DFT results

Co2BC3 [Fmmm]; PBEsol; Debye temperature from elastic constants: 796.8 K
AlW5 [C2/m]; r2SCAN; Debye temperature from elastic constants: 370.8 K
MnAl2TiO6 [R3]; r2SCAN (remark: not the ground state); Debye temperature from elastic constants: 763.5 K
BaSrPb2S4 [P2/m]; r2SCAN; Debye temperature from elastic constants: 247.8 K
FeB-type ZrGe; PBEsol; Debye temperature from elastic constants: 411.2 K
ZrCoGa2 [Cmcm]; PBEsol; Debye temperature from elastic constants: 413.3 K
KInBiH [P3m1]; r²SCAN+rVV10; Debye temperature from elastic constants: 178.8 K
CsTlLi2Br4 [I-42m]; PBEsol; Debye temperature from elastic constants: 127.6 K
3R-CaGe2 [R-3m]; PBEsol; Debye temperature from elastic constants: 351.6 K
Mg4La2PtAg [Amm2]; PBEsol; Debye temperature from elastic constants: 246.9 K
Ga2Al3As5 [Cm]; PET-OMAD-S (machine-learned potential); Debye temperature from elastic constants: 338.8 K
Sr2PI [R-3m], in the unit cell of Sr2AsI; HSE06; Debye temperature from elastic constants: 209.0 K
Nb2VSiGe5 [C2]; r2SCAN; Debye temperature from elastic constants: 526.7 K
W2CrMn [Fm-3m]; r2SCAN (remark: doubtful); Debye temperature from elastic constants: 421.2 K
PdIn [Cmcm]; r2SCAN; Debye temperature from elastic constants: 176.7 K
C4H4Cl2HgN2 [C2/c]; rVV10; Debye temperature from elastic constants: 156.3 K
ZnIn2Se4 [P-42m]; r2SCAN; Debye temperature from elastic constants: 221.6 K
Cr2O [Pbcn]; PBEsol; Debye temperature from elastic constants: 657.9 K
LuHfZr2N4 [P2/m]; PBEsol; Debye temperature from elastic constants: 585.1 K
Zr2TaVGe2 [Immm]; r2SCAN; Debye temperature from elastic constants: 393.5 K
Cu2PbSeS2 [Cc], in the unit cell of Cu2GeSeS2; r2SCAN; Debye temperature from elastic constants: 182.0 K
Hg2Cd5S7 [I-4m2]; HSE06; Debye temperature from elastic constants: 209.1 K
ScWO4 [Cmmm]; HSE06; Debye temperature from elastic constants: 555.1 K
CdO [Fm-3m]; SevenNet-l3i5 (machine-learned potential); Debye temperature from elastic constants: 325.7 K; vs experiment: Debye temperature = 450 K
Al6N5Sb [R3]; PBEsol; Debye temperature from elastic constants: 616.0 K
PdPt5B2 [Immm]; r2SCAN; Debye temperature from elastic constants: 263.1 K
Ti3Ru [Fm-3m]; PET-OMat-S (machine-learned potential); Debye temperature from elastic constants: 272.5 K
Hf3PAs [Cmcm]; PBEsol; Debye temperature from elastic constants: 260.6 K
MgZn3SeTe3 [R3m], in the unit cell of MgCd3SeTe3; PBEsol; Debye temperature from elastic constants: 212.4 K
Ta2Nb3Pt [Cmmm]; r2SCAN; Debye temperature from elastic constants: 285.6 K
tetragonal TiRh; PBEsol; Debye temperature from elastic constants: 350.0 K; vs experiment: TiRh (phase not stated): Debye temperature = 383 K (calorimetric)
Hf3AlP [Cmcm]; r2SCAN; Debye temperature from elastic constants: 299.1 K